Task: estimate the r2SCAN+U+rVV10 result for CsRbFeCl4 (space group P-1).
Answer: electron occupation of the 3p subshell per chlorine atom 5.7 and occupied Cl 3p band center relative to the valence band maximum -2.57 eV